DFT results

the Al(C2H5)3 adsorbate on the NiAl(110) slab with mixed Al–Ni termination and a pre-existing adlayer of 2.1 CH2CHCH2 units per nm² (0.94 nm² cell) was studied in rev-vdW-DF2, where its smallest bond length between Al of the adsorbate and Ni of the surface equals 2.68 Å, its maximum Al-C bond length within the adsorbate equals 2.04 Å and its longest intra-adsorbate C-C bond length equals 1.54 Å.